First-principles data

[r2SCAN on HSE06 geometries] polar orthorhombic hafnium oxide (Pca2₁), N(O), charge 0, spin 1/2, on the O site with 3 Hf at a mean 2.10 Å, about C1 symmetry, nucleus: O with 4 Hf at 2.13 to 2.24 Å, 2.78 Å from the atom with the most spin (remark: the electron may be partly the host's own; in a test radical the isotropic part was over 25% off the all-electron value): isotropic hyperfine interaction with the oxygen-17 nucleus = -11.9 MHz, A_dip(¹⁷O) (A∥ = A_iso + 2A_dip) = -4.56 MHz
[r2SCAN on HSE06 geometries] low quartz (silica), P(O), charge +1, spin 1, about C1 symmetry, nucleus: O with 2 Si at 1.59 to 1.62 Å, 3.09 Å from the atom with the most spin (remark: the ground state is unsure; in a test radical the isotropic part was over 25% off the all-electron value): isotropic hyperfine interaction with the oxygen-17 nucleus = -3.90 MHz, A_dip(¹⁷O) (A∥ = A_iso + 2A_dip) = -3.19 MHz
[PBEsol on HSE06 geometries] α-alumina, Alᵢ, charge -2, spin 1/2, about C3 symmetry, nucleus: O with 4 Al at 1.82 to 2.00 Å, 3.67 Å from the atom with the most spin, mean of 3 alike (remark: the state is in doubt): isotropic hyperfine interaction with the oxygen-17 nucleus = -1.74 MHz, A_dip(¹⁷O) (A∥ = A_iso + 2A_dip) = -0.30 MHz, electric quadrupole interaction constant eQV_zz/h of O-17 = 2.08 MHz, net unpaired spin inside the atomic Voronoi polyhedron = 0.002 electrons